Simulation summary

ωB97M-V//r2SCAN+rVV10 run on otherwise bare AlN(10-10), reaction Cl* + H* → HCl(g) (recombinative desorption) at two bonded surface atoms (Al-Cl and N-H), 1.23 nm² cell (remark: not checked against measurements) finished: reaction energy with products at infinite separation = 3.51 eV